DFT results

r²SCAN gives Sr2PdPt4Ga3 (P-4m2) a width of hyperbolic range of 0.00 eV and a mean interband ε2 from 800 to 2500 nm of 46.
r²SCAN gives Ru3IrO8 (Immm) a width of hyperbolic range of 0.00 eV and a mean interband ε2 from 800 to 2500 nm of 23.
r²SCAN+rVV10 predicts that Ag2Sb2Sr (P4/nmm) has a width of hyperbolic range of 0.89 eV and a mean interband ε2 from 800 to 2500 nm of 11.
r²SCAN predicts that AuGeLaMg2 (I4mm) has a width of hyperbolic range of 0.36 eV and a mean interband ε2 from 800 to 2500 nm of 23.